Computed values

formula & space group & theory & max(⟨me*⟩, ⟨mh*⟩) [m_0] \\
\hline
Ga2InAsP2 & C2 & r2SCAN+rVV10 & 0.43 \\
InCuBaSe3 & Cmcm & r²SCAN & 1.46 \\